Computed values

Cl⁻ production by DEA to gas-phase NiCl(NH2) with Ni(NH2) as the neutral fragment was studied in PBE0-D3(BJ)//ωB97X-D3(BJ) (remark: not checked against measurements), where its 0 K thermochemical limit for the reaction equals 0.76 eV.
the reaction V(O)H2(g) + e⁻ → V(O)H⁺(g) + H⁻(g) + e⁻ was studied in CCSD(T)//ωB97X-D3(BJ) (remark: not checked against measurements; some of this molecule's thresholds have a large triples correction), where its 0 K thermochemical limit for the reaction equals 9.86 eV.
the gas-phase dissociative electron attachment e⁻ + WF5(NHMe) → WF4(NHMe)⁻ + F was studied in B2GP-PLYP-D3(BJ)//ωB97X-D3(BJ) (remark: not checked against measurements), where its 0 K thermochemical limit for the reaction equals 3.10 eV.
the process CO(g) + e⁻ → C⁺(g) + O(g) + 2e⁻ was studied in CCSD(T)//ωB97X-D3(BJ) (remark: not checked against measurements), where its 0 K thermochemical limit for the reaction equals 22.20 eV.
the gas-phase dissociative electron attachment e⁻ + WEtF5 → WF5⁻ + C2H5 was studied in PBE0-D3(BJ)//ωB97X-D3(BJ) (remark: not checked against measurements), where its 0 K thermochemical limit for the reaction equals -0.34 eV.
Within ωB97M-V//ωB97X-D3(BJ), the gas-phase dissociative ionization e⁻ + NiCpF → NiCp + F⁺ + 2 e⁻ (remark: not checked against measurements) is found to have a 0 K thermochemical limit for the reaction of 22.54 eV.
Within B2GP-PLYP-D3(BJ)//ωB97X-D3(BJ), the gas-phase dissociative electron attachment e⁻ + SbMe2 → SbMe⁻ + CH3 (remark: not checked against measurements) is found to have a 0 K thermochemical limit for the reaction of 1.27 eV.
Cl⁻ production by DEA to gas-phase ZnCl(OCH2CF3) with Zn(OCH2CF3) as the neutral fragment was studied in PBE0-D3(BJ)//ωB97X-D3(BJ) (remark: not checked against measurements), where its 0 K thermochemical limit for the reaction equals 0.86 eV.
Within ωB97M-V//ωB97X-D3(BJ), the gas-phase ion-pair formation e⁻ + Al(nPr)Cl → AlCl⁻ + nPr⁺ (rearranged) + e⁻ (remark: not checked against measurements) is found to have a 0 K thermochemical limit for the reaction of 8.22 eV.
Within ωB97M-V//ωB97X-D3(BJ), the gas-phase ion-pair formation e⁻ + Si(nBu)F3 → Si(nBu)F2⁺ + F⁻ + e⁻ (remark: not checked against measurements) is found to have a 0 K thermochemical limit for the reaction of 10.58 eV.
the gas-phase electron–IF4 collision process yielding the IF3⁺ fragment ion, a neutral F atom and 2 free electrons was studied in PBE0-D3(BJ)//ωB97X-D3(BJ) (remark: not checked against measurements), where its 0 K thermochemical limit for the reaction equals 12.94 eV.
the gas-phase dissociative ionization e⁻ + GaMe(CF3) → Ga(CF3)⁺ + CH3 + 2 e⁻ was studied in CCSD(T)//ωB97X-D3(BJ) (remark: not checked against measurements), where its 0 K thermochemical limit for the reaction equals 9.89 eV.
the gas-phase dissociative ionization e⁻ + CoOBr → CoBr⁺ + O + 2 e⁻ was studied in ωB97M-V//ωB97X-D3(BJ) (remark: not checked against measurements; unsure, as CCSD(T) disagrees), where its 0 K thermochemical limit for the reaction equals 12.44 eV.
Within r2SCAN-D4//ωB97X-D3(BJ), dissociative electron attachment to gas-phase CH2FCF3 producing CF3⁻ and CH2F (parent molecule: 1,1,1,2-tetrafluoroethane) (remark: not checked against measurements) is found to have a 0 K thermochemical limit for the reaction of 2.29 eV.
the gas-phase dissociative electron attachment e⁻ + 4-CF3C6H4NH2 → C6H6N (SMILES Nc1cc[c]cc1) + CF3⁻ (parent molecule: 4-(trifluoromethyl)aniline) was studied in PBE0-D3(BJ)//ωB97X-D3(BJ) (remark: not checked against measurements), where its 0 K thermochemical limit for the reaction equals 3.19 eV.
Within PBE0-D3(BJ)//ωB97X-D3(BJ), dissociative electron attachment to gas-phase BCl2(NH3) producing BCl2⁻ and NH3 (remark: not checked against measurements) is found to have a 0 K thermochemical limit for the reaction of 0.01 eV.
the gas-phase dissociative ionization e⁻ + GeHF2 → GeHF + F⁺ + 2 e⁻ was studied in CCSD(T)//ωB97X-D3(BJ) (remark: not checked against measurements), where its 0 K thermochemical limit for the reaction equals 21.15 eV.
the gas-phase dissociative electron attachment e⁻ + Sn(OH)(dmamp) → Sn(dmamp)⁻ (rearranged) + OH (dmamp: 1-dimethylamino-2-methyl-2-propoxo) was studied in r2SCAN-D4//ωB97X-D3(BJ) (remark: not checked against measurements), where its 0 K thermochemical limit for the reaction equals 3.54 eV.
the gas-phase dissociative ionization e⁻ + SbOF3 → SbOF2 + F⁺ + 2 e⁻ was studied in r2SCAN-D4//ωB97X-D3(BJ) (remark: not checked against measurements), where its 0 K thermochemical limit for the reaction equals 21.17 eV.
the gas-phase ion-pair formation e⁻ + (SiH2O)3 → H5O3Si3⁺ (SMILES O1[SiH]O[SiH2]O[SiH2]1) + H⁻ + e⁻ (parent molecule: cyclotrisiloxane) was studied in r2SCAN-D4//ωB97X-D3(BJ) (remark: not checked against measurements), where its 0 K thermochemical limit for the reaction equals 10.03 eV.
the gas-phase electron–CCl3O collision process yielding the COCl2⁺ fragment ion, a neutral Cl atom and 2 free electrons (parent molecule: trichloromethoxy radical) was studied in CCSD(T)//ωB97X-D3(BJ) (remark: not checked against measurements), where its 0 K thermochemical limit for the reaction equals 10.77 eV.
the gas-phase dissociative electron attachment e⁻ + AlBr3(CO) → AlBr2(CO) + Br⁻ was studied in B2GP-PLYP-D3(BJ)//ωB97X-D3(BJ) (remark: not checked against measurements), where its 0 K thermochemical limit for the reaction equals 1.07 eV.
Within r2SCAN-D4//ωB97X-D3(BJ), MoF4(OH)⁻ formation by electron attachment to gas-phase MoF5(OH) with loss of a neutral fluorine atom (remark: not checked against measurements) is found to have a 0 K thermochemical limit for the reaction of 1.36 eV.
the gas-phase dissociative electron attachment e⁻ + ZnEt(SiMe3) → Zn(SiMe3)⁻ + C2H5 was studied in r2SCAN-D4//ωB97X-D3(BJ) (remark: not checked against measurements), where its 0 K thermochemical limit for the reaction equals 1.72 eV.